At the r²SCAN+rVV10 level, Cs2Hg3Se4 (space group Ibam) shows a formation enthalpy of -0.75 eV/atom.

According to hybrid DFT (HSE06), Mg₃In₂O₆ (space group C2/m, No. 12) has a formation enthalpy of -2.18 eV/atom.

According to DFT (r2SCAN), HfMoNi₆ (space group P6̄m2, No. 187) has a formation enthalpy of -0.24 eV/atom.

According to DFT (r2SCAN), Na3TlCl4 (space group Pm-3m) has a formation enthalpy of -1.79 eV/atom.

At the r²SCAN+U level, Li2CoTeO6 (space group R-3) shows a formation enthalpy of -1.40 eV/atom.

At the r²SCAN+rVV10 level, ThAsPo₃ (space group P4/nmm, No. 129) shows a formation enthalpy of -0.66 eV/atom.

According to DFT (r2SCAN), ordered Mg₀.₁₂₅Cd₀.₈₇₅O (space group P3m1, No. 156) has a formation enthalpy of -1.38 eV/atom.

According to r²SCAN+rVV10, PbZnTe₂ (space group P3m1, No. 156) has a formation enthalpy of -0.44 eV/atom.

According to DFT (r2SCAN), In₂SbTe (space group R3̄m, No. 166) has a formation enthalpy of -0.25 eV/atom.

At the r²SCAN+rVV10 level, LiYSe₂ (space group R3̄m, No. 166) shows a formation enthalpy of -1.97 eV/atom.

At the DFT (r2SCAN) level, Lu₂Ni₂Bi (space group Cmmm, No. 65) shows a formation enthalpy of -0.57 eV/atom.

At the DFT (r2SCAN) level, Sr₃YRhO₆ (space group R3̄c, No. 167) shows a formation enthalpy of -2.82 eV/atom.

At the DFT-PBEsol level, Cs3NbO4 (space group I-43m) shows a formation enthalpy of -2.13 eV/atom.

At the r²SCAN+rVV10 level, Cs₆HgSe₄ (space group P6₃mc, No. 186) shows a formation enthalpy of -1.22 eV/atom.

At the DFT (r2SCAN) level, HfCuSi₂ (space group P4/nmm, No. 129) shows a formation enthalpy of -0.47 eV/atom.

According to DFT (r2SCAN), PbPtF8 (space group P1) has a formation enthalpy of -1.72 eV/atom.

According to DFT (r2SCAN), Mg₂In (space group P6̄2m, No. 189) has a formation enthalpy of -0.13 eV/atom.

According to r²SCAN+rVV10, KGaBr4 (space group I41/a) has a formation enthalpy of -1.33 eV/atom.

At the r²SCAN+rVV10 level, CdZnAs4 (space group F222) shows a formation enthalpy of -0.14 eV/atom.

According to DFT (r2SCAN), boron oxide (B₂O₃) (space group P3₂, No. 145) has a formation enthalpy of -2.49 eV/atom. Experimentally, B2O3 (phase not stated) has a formation enthalpy of -1264 kJ/mol (298 K).

At the DFT-PBEsol level, ZrTc₂Zn (space group Fm3̄m, No. 225) shows a formation enthalpy of 0.07 eV/atom.

According to DFT-PBEsol, YbRu2Si2 (space group I4/mmm) has a formation enthalpy of -0.80 eV/atom.

According to DFT (r2SCAN), calcium hydride fluoride (CaHF) (space group F4̄3m, No. 216) has a formation enthalpy of -2.44 eV/atom.

At the DFT (r2SCAN) level, Nd₂UO₆ (space group P3̄m1, No. 164) shows a formation enthalpy of -3.64 eV/atom.

At the DFT (r2SCAN) level, La3Rh2P (space group Cmmm) shows a formation enthalpy of -1.04 eV/atom.

At the DFT (r2SCAN) level, ThHfTiO₆ (space group Cm, No. 8) shows a formation enthalpy of -3.73 eV/atom.

According to rVV10, NbSe2Br2 (space group C2/m) has a formation enthalpy of -0.73 eV/atom.

At the r²SCAN+rVV10 level, LiHgTa₂O₆ (space group R3̄, No. 148) shows a formation enthalpy of -2.58 eV/atom.

At the DFT (r2SCAN) level, TaSiS (space group P4/nmm, No. 129) shows a formation enthalpy of -0.67 eV/atom.

At the DFT (r2SCAN) level, KPd₃Si₂ (space group Imma, No. 74) shows a formation enthalpy of -0.58 eV/atom.

At the DFT (r2SCAN) level, Sr₂MoO₅ (space group P4mm, No. 99) shows a formation enthalpy of -2.68 eV/atom.

According to DFT (r2SCAN), Li₃Pd₃InGa₂Ge₃ (space group Pbam, No. 55) has a formation enthalpy of -0.43 eV/atom.